Within rev-vdW-DF2, one Mg atom filling a single Si vacancy 5.0 Å beneath the Si/Ti-terminated (210) facet of TiSi (axes b < c < a) is found to have a height of Mg above the clean surface's top atoms of -4.95 Å, a displacement of Mg from the lattice site of 0.17 Å, a distance from Mg to the nearest Si of 2.49 Å, a distance from Mg to the nearest Ti of 2.61 Å, a Bader charge of Mg of 1.15 e and a largest displacement of a host atom of 0.22 Å.